Calculations on SrYZn2Ga2 [P-3m1] with DFT (PBEsol) yield a bulk modulus of 57 GPa.

With DFT (PBEsol), we obtain for LuMgTi4Co6 [I4/mmm] a bulk modulus of 150 GPa.

Calculations on Mg2Hf2Pd [I4/mmm] with DFT (PBEsol) yield a bulk modulus of 70 GPa.

With MACE-MPA-0 (machine-learned potential), we obtain for LuCo4Au [F-43m] a bulk modulus of 138 GPa.

Calculations on Mg2CoZn2In [C2/m] with PET-OMat-S (machine-learned potential) yield a bulk modulus of 74 GPa.

With MACE-MPA-0 (machine-learned potential), we obtain for Mg2Lu3In [P-3m1] a bulk modulus of 52 GPa.

With DFT (PBEsol), we obtain for Ti2ZnAl [P4/mmm] a bulk modulus of 121 GPa.

With PET-OMat-S (machine-learned potential), we obtain for CuZnBi [F-43m] a bulk modulus of 54 GPa.

Calculations on SrPH [R3m] with PBEsol+D3 yield a bulk modulus of 43 GPa.

Calculations on Ga4B3As7 [R3m] with PET-OMAD-S (machine-learned potential) yield a bulk modulus of 84 GPa.

Calculations on Ba4CaTe5 [R-3m] with MACE-MPA-0 (machine-learned potential) yield a bulk modulus of 31 GPa.

With DFT (PBEsol), we obtain for Mn2FeZn [P4/mmm] a bulk modulus of 170 GPa.

With MACE-MPA-0 (machine-learned potential), we obtain for ordered Cd0.25Hg0.5Zn0.25Te0.25S0.75 [Cm] a bulk modulus of 44 GPa.

Calculations on ScInS2 [R3m] with DFT (PBEsol) yield a bulk modulus of 53 GPa.

Calculations on K2CaI2Br2 [Cm] with DFT (PBEsol) yield a bulk modulus of 14 GPa.

Calculations on chalcopyrite MgSiAs2 [I-42d] with DFT (r2SCAN) yield a bulk modulus of 66 GPa.

With DFT (r2SCAN), we obtain for LuRu2P2 [I4/mmm] a bulk modulus of 189 GPa.

Calculations on TiMo5Si4 [P4/mmm] with MACE-MPA-0 (machine-learned potential) yield a bulk modulus of 200 GPa.

Calculations on ordered Zn0.25Cd0.75CN2 [R-3m] with DFT (PBEsol) yield a bulk modulus of 103 GPa.

With DFT (LDA), we obtain for NiGaP [F-43m] a bulk modulus of 153 GPa.

With DFT (PBEsol), we obtain for V2TaWGe8 [P-1] a bulk modulus of 162 GPa.

With MACE-MPA-0 (machine-learned potential), we obtain for RuIrGe2 [P4/mmm] a bulk modulus of 240 GPa.

Calculations on Ta3In [P4/mmm] with DFT (PBEsol) yield a bulk modulus of 169 GPa.

With hybrid DFT (HSE06), we obtain for Nb4V2C3 [P31m] a bulk modulus of 245 GPa.

Calculations on SrCuZn2Sn [Imm2] with DFT (PBEsol) yield a bulk modulus of 62 GPa.

With PET-OMAD-S (machine-learned potential), we obtain for Nb5Pb [Cmmm] a bulk modulus of 151 GPa.

Calculations on ordered K0.5Cs0.5MgAs [P4mm] with DFT (PBEsol) yield a bulk modulus of 22 GPa.

With SevenNet-l3i5+D3(BJ) (machine-learned potential), we obtain for ordered BeZnTe0.5S1.5 [Pm] a bulk modulus of 71 GPa.

Calculations on CsTiO6Cl [P312] with DFT (PBEsol) yield a bulk modulus of 62 GPa.

With PET-OMat-S (machine-learned potential), we obtain for Cd6S3SeTe2 [C2/m] a bulk modulus of 54 GPa.

Calculations on HgZn2Se3 [C2] with Stillinger-Weber (force field) yield a bulk modulus of 108 GPa.

Calculations on ordered Hf0.5Zr0.5SeTe [P3m1] with rVV10 yield a bulk modulus of 31 GPa.